{"formula": "orthorhombic scandium tungsten boride (Sc₃WB₇)", "sg": "Cmcm", "xc": "r2SCAN", "bare Drude plasma energy [eV]": 1.82, "lowest principal unscreened plasma frequency [eV]": 1.54, "lowest plasmon energy ħω_pl [eV]": 20.60, "fraction of incident sunlight absorbed by an opaque specimen [%]": 51, "luminous transmittance T_lum for a 10 nm thin film [%]": 29, "width of the photon-energy range with hyperbolic dispersion [eV]": 0.00}